First-principles data

At the r²SCAN level, tetragonal MnWB (space group No. 127) (fixed MoWB cell) shows a net magnetic moment of 1.12 μB per atom.